[DFT-r2SCAN] TlP6Cl (space group No. 9): cell volume per atom = 23.9 Å3/atom
[r2SCAN+U] Na4NiOF4 (space group No. 8): cell volume per atom = 11.5 Å3/atom